Computed values

crystal & space group & system & functional & remark & E$_{form}$ [eV] \\
\hline
Pt$_{7}$Ni & Fm-3m, cubic & O$_{\mathrm{i}}$[0], 32-atom cell, from the pure elements & PBEsol & - & 1.1 \\
In2AlN3 & Cm & neutral N vacancy (site 2 of 6), 36-atom cell, from the pure elements & r2SCAN & - & 3.3 \\
W$_{3}$MoS$_{5}$Te$_{3}$ & Pm, monoclinic & Va$_{\mathrm{Te}}$[0] (site 2 of 3), 24-atom cell, from the pure elements & PET-OMat-S (machine-learned potential) & doubtful: it includes the strain energy of another functional's geometry & 1.9 \\
TiCo$_{2}$NiSi$_{2}$ & P2$_{1}$/m, monoclinic & C$_{\mathrm{i}}$[0], 24-atom cell, from the pure elements & AM05 & doubtful: it includes the strain energy of another functional's geometry & 0.7 \\
Ta$_{3}$TiC$_{3}$Si & Cm, monoclinic & H$_{\mathrm{i}}$[0], 24-atom cell, from the pure elements & HSE06 & doubtful: it includes the strain energy of another functional's geometry & 0.2 \\
Sn$_{2}$Ge$_{5}$Si$_{5}$ & P-4m2, tetragonal & Ge$_{\mathrm{Si}}$[0] (next to 4 Sn), 48-atom cell, from the pure elements & HSE06 & doubtful: it includes the strain energy of another functional's geometry & -0.1 \\
Ir$_{3}$RhAl$_{6}$ & P3m1, trigonal & Va$_{\mathrm{Al}}$[0] (site 1 of 6), 30-atom cell, from the pure elements & optB88-vdW & doubtful: it includes the strain energy of another functional's geometry & 2.9 \\
Ti4Ta3NbC8 & P-1 & neutral Ti-on-Ta antisite (site 1 of 2), 32-atom cell, from the pure elements & HSE06 & doubtful: it includes the strain energy of another functional's geometry & -0.5 \\